At the r2SCAN meta-GGA level, HfGe2O6 (space group C2/c) shows a high-frequency dielectric constant ε∞ of 3.19, an ε_ionic of 4.97, a refractive index n of 1.79, a double refraction of 0.051, a sub-bandgap reflectance of 0.080 and an electronic polarisability of 12.7 Å³ per formula unit.
According to r2SCAN+U and HSE06, orthorhombic GeVF₄ (space group Pmn2₁, orthorhombic) (remark: has imaginary modes) has a high-frequency dielectric constant ε∞ of 2.79, a refractive index n of 1.67, a double refraction of 0.046, a sub-bandgap reflectance of 0.063, an electronic polarisability of 7.39 Å³ per formula unit and a highest polar LO phonon frequency of 549 1/cm.
According to HSE06 hybrid DFT, orthorhombic K₂SnO₂ (space group P2₁2₁2₁, orthorhombic) has a high-frequency dielectric constant ε∞ of 3.41, a refractive index n of 1.85, a double refraction of 0.044, a sub-bandgap reflectance of 0.088 and an electronic polarisability of 11.6 Å³ per formula unit.
According to r2SCAN meta-GGA, tetragonal Sr₂Cu₂SeSF₂ (space group P4mm, tetragonal) has a high-frequency dielectric constant ε∞ of 5.11, an ε_ionic of 7.30, a refractive index n of 2.26, a double refraction of 0.362, a sub-bandgap reflectance of 0.149 and an electronic polarisability of 19.3 Å³ per formula unit.
At the HSE06 hybrid DFT level, monoclinic SrZnAs₂O₇ (space group P2₁/c, monoclinic) shows a high-frequency dielectric constant ε∞ of 2.95, a refractive index n of 1.72, a double refraction of 0.016, a sub-bandgap reflectance of 0.070 and an electronic polarisability of 14.2 Å³ per formula unit.
According to HSE06 hybrid DFT, V2MoSe4S2 (space group P3m1) has a high-frequency dielectric constant ε∞ of 13.9, a refractive index n of 3.73, a double refraction of 1.901, a sub-bandgap reflectance of 0.333 and an electronic polarisability of 35.3 Å³ per formula unit.
According to HSE06 hybrid DFT, elpasolite-type (NH₄)₂NaAlF₆ has a high-frequency dielectric constant ε∞ of 1.98, a refractive index n of 1.41, a double refraction of 0.000, a sub-bandgap reflectance of 0.029 and an electronic polarisability of 8.60 Å³ per formula unit.
At the r2SCAN meta-GGA level, orthorhombic Mg₁₄CdZnO₁₆ (space group Pmmm, orthorhombic) shows a high-frequency dielectric constant ε∞ of 3.24, an ε_ionic of 8.42, a refractive index n of 1.80, a double refraction of 0.018, a sub-bandgap reflectance of 0.082 and an electronic polarisability of 31.5 Å³ per formula unit.
According to r2SCAN and r2SCAN+rVV10, monoclinic Hg₃ZrS₂Cl₆ (space group P2₁/c, monoclinic) has a high-frequency dielectric constant ε∞ of 4.50, an ε_ionic of 8.03, a refractive index n of 2.12, a double refraction of 0.189, a sub-bandgap reflectance of 0.129 and an electronic polarisability of 40.0 Å³ per formula unit.
According to r2SCAN+U and HSE06, SrLaMo2O8 (space group I-4) has a high-frequency dielectric constant ε∞ of 4.03, an ε_ionic of 9.22, a refractive index n of 2.01, a double refraction of 0.034, a sub-bandgap reflectance of 0.112 and an electronic polarisability of 20.7 Å³ per formula unit.
According to HSE06 hybrid DFT, rhombohedral TlScTe₂ (space group R3̄m, rhombohedral) has a high-frequency dielectric constant ε∞ of 10.1, a refractive index n of 3.18, a double refraction of 0.145, a sub-bandgap reflectance of 0.272 and an electronic polarisability of 22.4 Å³ per formula unit.
At the HSE06 hybrid DFT level, orthorhombic Sr₂GeS₄ (space group Ama2, orthorhombic) shows a high-frequency dielectric constant ε∞ of 4.53, a refractive index n of 2.13, a double refraction of 0.067, a sub-bandgap reflectance of 0.130 and an electronic polarisability of 22.9 Å³ per formula unit.
At the r2SCAN+U and HSE06 level, o-TmMnO₃ shows a high-frequency dielectric constant ε∞ of 4.89, an ε_ionic of 12.4, a refractive index n of 2.21, a double refraction of 0.085, a sub-bandgap reflectance of 0.142 and an electronic polarisability of 7.42 Å³ per formula unit.
According to HSE06 hybrid DFT, triclinic BaCaAs₂O₇ (space group P1̄, triclinic) has a high-frequency dielectric constant ε∞ of 2.89, a refractive index n of 1.70, a double refraction of 0.030, a sub-bandgap reflectance of 0.067 and an electronic polarisability of 15.2 Å³ per formula unit.
At the HSE06 hybrid DFT level, trigonal Ca₃Fe₃SbSi₂O₁₄ (space group P321, trigonal) shows a high-frequency dielectric constant ε∞ of 3.38, a refractive index n of 1.84, a double refraction of 0.044, a sub-bandgap reflectance of 0.087 and an electronic polarisability of 30.6 Å³ per formula unit.
At the HSE06 hybrid DFT level, monoclinic CaTiW(PO₄)₃ (space group Cc, monoclinic) shows a high-frequency dielectric constant ε∞ of 3.02, a refractive index n of 1.74, a double refraction of 0.054, a sub-bandgap reflectance of 0.073 and an electronic polarisability of 23.1 Å³ per formula unit.